CuCo3Nb2 in R-3m by WC → density of states within about 0.2 eV of the Fermi energy 1.365 states/eV per atom
Pd3V in Fmmm, +1% biaxial strain parallel to (001) by DFT-PBEsol → total magnetic moment per atom 0.00 Bohr magnetons per atom
HfLa in Pm-3m by DFT-PBEsol (remark: without LO-TO splitting) → highest optical phonon frequency at Γ 128 cm⁻¹
GaBN2 in P-6m2, under an applied pressure of 3 GPa by DFT (LDA) → volume per atom 11.2 Å^3/atom
InKCl3 in R3 by DFT-PBEsol → elastic modulus C13 15.56 GPa, elastic modulus C33 18.76 GPa, elastic modulus C44 8.98 GPa, Poisson's ratio (Hill) 0.356, polycrystalline longitudinal sound velocity 3.104 km s⁻¹, transverse wave speed c_T in a polycrystalline solid 1.468 km s⁻¹
Hg4CaSr3O8 in Pm by vdW-DF2 (remark: doubtful: it includes the strain energy of another functional's geometry) → ΔE_f -2.08 eV per atom
SnOs2Zr in Fm-3m by DFT (LDA) (remark: doubtful: the gap is so narrow that the bands may be inverted) → effective mass of electrons 0.52 m₀
In2Ta3Zr3 in I4mm by MACE-MPA-0 (machine-learned potential) → bulk modulus K 109 GPa